Calculations on a zirconium self-interstitial in baddeleyite (zirconium oxide) (charge -1, spin 1/2, about C1 symmetry, nucleus: Zr with 7 O at 2.04 to 2.29 Å, 3.37 Å from the atom with the most spin) with HSE06 (remark: hardly checked against measurements for such a metal; the orbital term is left out, and may be large; the isotropic part lacks core polarization) yield a ⁹¹Zr dipolar hyperfine term T (A∥ = a_iso + 2T) of -0.39 MHz. Calculations on a lanthanum substitutional on zirconium in ordered Hf₀.₅Zr₀.₅O₂ (Pc) (polar orthorhombic phase, Hf and Zr in alternate (001) planes, charge 0, spin 1/2, about C1 symmetry, nucleus: Zr with 7 O at 2.02 to 2.28 Å, 2.12 Å from the atom with the most spin) with DD-PBE0 on HSE06 geometries (remark: a lower, rearranged state exists; the isotropic part lacks core polarization) yield a ⁹¹Zr dipolar hyperfine term T (A∥ = a_iso + 2T) of -0.83 MHz.